DFT results

B2GP-PLYP-D3(BJ)//ωB97X-D3(BJ) gives cleavage of the Co(CO)(N<sub>2</sub>)–NO bond in gas-phase Co(CO)(NO)(N<sub>2</sub>) (remark: not checked against measurements; the double hybrid and the other functionals disagree; spin-contaminated) a bond dissociation energy at 0 K of 0.61 eV. CCSD(T)//ωB97X-D3(BJ) gives the gas-phase bond fission of GeCl<sub>2</sub>I<sub>2</sub> yielding GeClI<sub>2</sub> + Cl (remark: not checked against measurements) a bond dissociation energy at 0 K of 3.60 eV.